Q: What does DFT (LDA) give for KLaCu2Sb2 (C2/m)?
A: The E_form is -0.55 eV/atom.

Task: estimate the DFT-PBE result for LaNi3O4 (Pm-3n).
Answer: E_form -1.50 eV/atom

Task: estimate the DFT-r2SCAN result for Ti₃Re₃Si₂B (No. 189).
Answer: E_form -0.78 eV/atom

Task: estimate the DFT-r2SCAN result for ScOs₂O₆ (No. 136).
Answer: E_form -1.86 eV/atom

Task: estimate the DFT-r2SCAN result for Na6AgCl8 (I4/mmm).
Answer: E_form -1.78 eV/atom

Task: estimate the r²SCAN+U result for Fe₂B₃O₇(OH) (No. 42).
Answer: E_form -2.10 eV/atom

Q: What does DFT-PBE give for LuZrHgGa2 (Pmc21)?
A: The E_form is -0.48 eV/atom.

Task: estimate the DFT-r2SCAN result for V₂CoB₅ (No. 63).
Answer: E_form -0.67 eV/atom

Task: estimate the DFT-PBE result for AgCuB₂S₄ (No. 82).
Answer: E_form -0.26 eV/atom

Q: What does r²SCAN+rVV10 give for Cs₄Cu₂Fe₄O₉ (No. 2)?
A: The E_form is -1.56 eV/atom.

Q: What does r²SCAN+rVV10 give for tin thiohypodiphosphate (Sn₂P₂S₆) (No. 8)?
A: The E_form is -0.39 eV/atom.

Q: What does r²SCAN+rVV10 give for BiHgO₂I (No. 62)?
A: The E_form is -0.83 eV/atom.

Task: estimate the r²SCAN+U+rVV10 result for CrVCl₄ (No. 15).
Answer: E_form -1.48 eV/atom

Q: What does DFT-r2SCAN give for MgCoRuSn (No. 216)?
A: The E_form is -0.07 eV/atom.

Q: What does r²SCAN+rVV10 give for CuScSe₂ (No. 156)?
A: The E_form is -1.28 eV/atom.

Q: What does r²SCAN+rVV10 give for full-Heusler Ba₂HgSn?
A: The E_form is -0.77 eV/atom.

Q: What does DFT-r2SCAN give for FeCoRh₃Sn (No. 139)?
A: The E_form is -0.24 eV/atom.

Task: estimate the r²SCAN+D4 result for Bi₂TaO₄F₃ (No. 8).
Answer: E_form -2.46 eV/atom

Task: estimate the DFT-r2SCAN result for Cs₄Cu₃F₁₀ (No. 5).
Answer: E_form -2.43 eV/atom

Q: What does DFT-PBE give for Cs₂CeF₆ (No. 225)?
A: The E_form is -3.33 eV/atom.

Task: estimate the DFT-PBE result for Li₂BaZnAs₂ (No. 12).
Answer: E_form -0.76 eV/atom

Task: estimate the DFT-HSE06 result for Li3TaO4 (I-43m).
Answer: E_form -2.58 eV/atom

Task: estimate the DFT-PBE result for W₂Ni₃Si Laves phase.
Answer: E_form -0.30 eV/atom

Task: estimate the DFT-r2SCAN result for Hf(AsO₄)Cl (No. 129).
Answer: E_form -2.26 eV/atom